DFT results

Crystal, Symmetry, System, Theory, Remark, Result
clean monoclinic HfO2(-111) surface, -, "one impact of a neutral 50 eV Ar atom, incident along the normal, aimed at a point 0.1 Å from the middle of the widest gap between the top atoms, on a line that passes 0.30 Å from O 2.0 Å below the top and 1.78 Å from Hf 1.5 Å below the top, slab at 0 K, depths below the host's highest atom, negative above it", r2SCAN molecular dynamics, "one trajectory, not a mean", kinetic energy of the projectile at t = 0.8 fs 50.03 eV; kinetic energy of the projectile at t = 5 fs 49.99 eV; kinetic energy of the projectile at t = 9.2 fs 49.61 eV; kinetic energy of the projectile at t = 13.4 fs 48.20 eV; kinetic energy of the projectile at t = 17.7 fs 43.64 eV; kinetic energy of the projectile at t = 22.5 fs 29.26 eV
cyclo[CCCH2CH2CHCHCH2CH]* + O* → cyclo[CCCH2CH2CCHCH2CH]* + OH* on Ru(0001), -, -, optB88-vdW//rev-vdW-DF2, the same calculation in rev-vdW-DF2 missed its lab check, activation barrier from reactants adsorbed at infinite separation 1.46 eV
InGaZnO4 with an amorphous structure, -, "O atom (of a hydroxyl; neighbours Zn at 1.92 Å (which has 3 O), Zn at 2.15 Å (5 O), In at 2.18 Å (7 O); H at 0.989 Å; 0.99 Å from the defect) at interstitial H (charge -1; as a hydroxyl; nearest metals Zn at 2.5 Å, Zn at 2.6 Å, In at 2.6 Å, In at 2.8 Å and Ga at 2.9 Å)", LAK on r2SCAN geometries, "such values missed their lab check; a learned potential made the glass; metals trap two of the electrons, and in HSE06 such forms are almost never as stable as charge +1; includes a lasting rearrangement of the glass; the sign means little, as η is near 1", ¹⁷O quadrupolar coupling constant C_Q 5.26 MHz; asymmetry ηQ of the quadrupole coupling tensor 0.92
the gas-phase ligand exchange SiBr4 + Zn(C2H5)2 → SiBr3CH2CH3 + Zn(C2H5)Br, -, -, ωB97X-D3(BJ), -, ΔS_rxn at 298 K and 1 bar 9.0 J/(mol K); zero-point energy correction to the reaction enthalpy 4.6 kJ mol⁻¹
a-InGaZnO (In:Ga:Zn = 1:3:2), -, "O atom (bonded to 1 In, 1 Ga and 1 Zn; to 2 In and 1 Zn without the defect; 2.48 Å from the defect) at interstitial H (charge -1; as H on metal; nearest metals Zn at 1.7 Å, In at 1.8 Å, Ga at 2.8 Å, In at 3.2 Å and Zn at 3.2 Å)", LAK on r2SCAN geometries, "such values missed their lab check; a learned potential made the glass; the structure isn't a minimum in HSE06; usually not the lowest form at this charge; the sign means little, as η is near 1", ¹⁷O quadrupolar coupling constant C_Q -5.04 MHz
a-InGaZnO (In:Ga:Zn = 2:2:1), -, "O atom (neighbours Ga at 1.79 Å (which has 4 O), In at 2.16 Å (5 O), In at 2.21 Å (5 O)), non-defective cell, melt-quench realization 5", LAK ΔSCF on r2SCAN geometries, not checked against measurements; a learned potential made the glass, O 1s BE shift vs. mean O BE of the defect-free film 0.02 eV
otherwise Cl-terminated Si(001)-(2×1), -, "reaction BCl3(g) → BCl2* + Cl* (dissociative adsorption) at the two atoms of one dimer (bare Si and bare Si), A_cell = 2.36 nm²", transition-state theory on r2SCAN+rVV10, this method missed its lab check on barriers; a barrierless path may exist, log10 of the reaction rate per free site (s⁻¹) from the gas phase at 1 Torr and 400 °C 2.8; log10 of the reaction rate per free site (s⁻¹) from the gas phase at 1 Torr and 600 °C 2.7; log10 of the reaction rate per free site (s⁻¹) from the gas phase at 1 Torr and 800 °C 2.6; log10 of the reaction rate per free site (s⁻¹) from the gas phase at 1 Torr and 1000 °C 2.6; log10(kf/s⁻¹) at 400 °C starting from the adsorbed pre-reaction complex 11.1; log10(kf/s⁻¹) at 600 °C starting from the adsorbed pre-reaction complex 11.3
amorphous SiO2 at a free-OH density of 1.4 nm⁻², -, "reaction Si* + Htfac(g) → Si(tfac)* + H* (on O) (tfac = trifluoroacetylacetonate) at a top Si atom (originally bonded to 4 O), 1.45 nm² slab cell", ωB97M-V//r2SCAN+rVV10, "not checked against measurements; one patch of a glass that a learned potential made; the site is in a strained three-membered ring; the surface is metastable, as it has a lower form", ligand-uptake reaction energy -1.53 eV
the reaction Al(CH3CH(CH2)CH3)2(iPr-amd)* → Al(CH3CH(CH2)CH3)2* + iPr-amd* on Al/Co-terminated CoAl(110), -, "iPr-amd: N,N'-diisopropylacetamidinate", harmonic transition-state theory on r2SCAN+rVV10//rev-vdW-DF2, the same calculation in rev-vdW-DF2 missed its lab check on barriers; the slab's lower magnetic state isn't used, "200 °C forward rate constant, log10(k/s⁻¹) 4.8; 300 °C forward rate constant, log10(k/s⁻¹) 6.3; 400 °C forward rate constant, log10(k/s⁻¹) 7.4; lg(k_rev/s⁻¹) at 300 °C, site-normalised, unit coverages -0.9; log10 of the reactive sticking probability at 300 °C 0.0"
Mo(CO)6 on Mo(110) with one threefold-hollow O per two surface Mo atoms in a (2×1) arrangement, -, "coverage 0.89 × 10¹⁴ cm⁻², molecular state", vdW-DF2, "not checked against measurements; at best metastable, as a reacted form is lower in r2SCAN+rVV10", "adsorption energy, negative when adsorption is favourable 0.26 eV"
amorphous Si3N4 with 4.3 NH2 and 4.3 NH per nm², -, "reaction N-H* + WCl5 → N-WCl4* + HCl at a full inhibitor layer of acetic acid (bound by AcOH + NH2* → C2H3O2* + NH3; 4.3 per nm²), less one molecule per cell,, 1.16 nm² cell", optB88-vdW//r2SCAN+rVV10, not checked against measurements; an unconfirmed saddle; its edge-sharing tetrahedra may be unusually reactive; one patch of a glass that a learned potential made; the slab has a lower form, "apparent activation energy relative to the separated reactants 0.13 eV; ΔE‡ (from the adsorbed state) 1.46 eV; increase in TS energy caused by the inhibitor, relative to the uninhibited surface, each at its best site 1.62 eV"
gas-phase reaction Al(CH3CH(CH2)CH3)2(MeCp) → Al(CH3CH(CH2)CH3)(CH3CHCH2)(MeCp) + CH3, -, -, RPBE//PBE0-D3(BJ), not checked against measurements, molar reaction enthalpy at 298 K 277.1 kJ mol⁻¹
Ni2Si, Pnma, 0.2 at.% excess Ni, PBEsol + transition-state theory with r2SCAN vibrations, the same calculation in r2SCAN missed its lab check on diffusion in compounds; a lower path may exist, Arrhenius activation energy of the c-axis mass-transport diffusion coefficient of Si (not the tracer coefficient) at 300 °C 2.72 eV; log₁₀ of the c-axis Si diffusivity for net mass transport (not the tracer diffusivity) in cm²/s at 100 °C -39.4; log₁₀ of the c-axis Si diffusivity for net mass transport (not the tracer diffusivity) in cm²/s at 300 °C -26.6; log₁₀ of the c-axis Si diffusivity for net mass transport (not the tracer diffusivity) in cm²/s at 400 °C -23.0
corundum (Al2O3), -, barium substitutional on aluminum, HSE06, a lower state may be missing; not checked against measurements, luminescence band width at 300 K for capture of an electron by the defect with charge 0 0.75 eV
the gas-phase reaction Hf(CH3)2Cp2 + Si(OH)2(OSiH3)2 → Hf(OSi(OH)(OSiH3)2)(CH3)2Cp + CpH, -, second reactant: a molecular model of a geminal silanol; surface modeled: silica, PW6B95-D3(BJ)//ωB97X-D3(BJ), not checked against measurements, ΔH of reaction at 298 K -8.9 kJ mol⁻¹